Calculated properties

| compound | space group | case | experiment | functional | remark | net magnetic moment [μB per atom] |
|---|---|---|---|---|---|---|
| hexagonal Tb₂O₃ | - | +2% biaxial strain parallel to (0001) | - | DFT (r2SCAN) | - | 2.40 |
| CaFeAgSi2 | I-4m2 | - | - | OFR2 | not the ground state | 0.43 |
| WCrSi4C6 | P3m1 | - | - | MS0 | - | 0.17 |
| Rh2O3(II)-type Fe₂O₃ | Pbcn | -1.5% biaxial strain parallel to (100) | unstrained Fe2O3 (γ, defect spinel, Fd-3m): saturation moment per atom 0.472 μB (4.2 K) | DFT (r2SCAN) | - | 2.00 |